Calculated properties

Calculations on the reaction CH3C(CH)CH3* → CH3C(C)CH3* + H* on Ir(111) with optB88-vdW//rev-vdW-DF2 (remark: not checked against measurements) yield a reaction energy with each species adsorbed separately of -0.55 eV.
Calculations on the band of the Si-H stretch of SiH bonded to Si (one mode per cell) at the reacting site after the step SiH2CH3* → SiH* + CH4(g) (at two bonded surface atoms (Si-SiH2CH3 and Si-H)) on H/Si(110) (H-capped everywhere but the reacting site) (simulation cell of 1.3 nm²) with rev-vdW-DF2 (remark: the product may have lower forms) yield an average length of the stretching bonds of 1.539 Å.
With r2SCAN+rVV10, we obtain for a surface Ge atom (bonded to H and 3 Ge; 1.6 Å below the surface's top heavy atom; one of 4 alike) of Ge(100)(2×1) with 0.5 ML OH and 0.5 ML H paired on each dimer, with OH confined to one side of the row a Ge–H bond length of 1.54 Å, a smallest bond length d(Ge–Ge) of 2.44 Å and a longest Ge–Ge bond length of 2.51 Å.
With RPBE, we obtain for the CsCl-type NiAl(110) / C11b WSi2(110) junction (stack order bottom → top, 8:5 coincidence-lattice match, strained by at most 1.6%, twist angle 24° between consecutive crystals' close-packed rows) (remark: the same calculation in r2SCAN missed its lab check; an idealized interface) a work of adhesion W$_{ad}$ of the NiAl (lower)/WSi$_{2}$ (upper) interface of 2.60 J/m2.